According to RPBE//rev-vdW-DF2, the reaction acac* + CH3OH* → Hacac* + CH3O* on Mo(321) (Hacac: acetylacetone (enol), acac: acetylacetonate) (remark: not checked against measurements) has a reaction energy with each species adsorbed separately of -0.68 eV.

At the r2SCAN+rVV10 level, the etch step (*N)Si(OH)3 + H2O(g) → *NH + Si(OH)4(g) (H2O breaking the last Si-N back bond; once the site has reacted with 2 H2O) on amorphous Si3N4 with 4.3 NH2 and 4.3 NH per nm² (at the Si that starts bonded to O at 1.62, O at 1.64, O at 1.64 and N at 1.75 Å, whose 1.75 Å bond breaks, 1.16 nm² cell) (remark: not checked against measurements; its edge-sharing tetrahedra may be unusually reactive; one patch of a glass that a learned potential made; one site of one small amorphous model; the surface is metastable, as it has a lower form) shows an E(separated products) − E(separated reactants) of 0.04 eV, a relative energy of the adsorbed product state (separated reactants = 0) of -1.15 eV and a desorption energy E_des of the volatile product of 1.19 eV.